According to DD-PBE0 on HSE06 geometries, the N_i–Ti_Si center in 4H-SiC (4H polytype, charge +2, spin 1/2, on the quasi-cubic site of Si, about Cs symmetry, nucleus: Ti with 5 C at 1.96 to 2.79 Å, 1 N at 2.15 Å and 2 Si at 2.64 Å, part of the defect, 2.15 Å from the atom with the most spin) has an integrated spin magnetization in the atom's Voronoi volume of -0.003 electrons. At the r²SCAN on HSE06 geometries level, the Sn_Hf–Sn_Hf center in monoclinic HfO2 (charge +1, spin 1/2, about C1 symmetry, nucleus: O with 2 Sn at 2.05 to 2.10 Å and 1 Hf at 2.10 Å, 2.7 Å from the atom with the most spin) shows an integrated spin magnetization in the atom's Voronoi volume of 0.072 electrons.